First-principles data

At the ωB97X-D3(BJ) level, gaseous BBr3(py)⁻ (doublet, anion of: tribromo(pyridine)boron) shows a maximum Br–B–N valence angle of 113 deg.